Computed values

Ru solute at the Σ3 (112)[1-10] STGB in fcc Rh (Rh-site substitution, d = 1.4 Å from the GB plane, GB area per solute 0.71 nm²) was studied in DFT (r2SCAN) (remark: this method missed its lab check), where its segregation energy from a substitutional site in bulk Rh (negative if bound) equals -0.02 eV.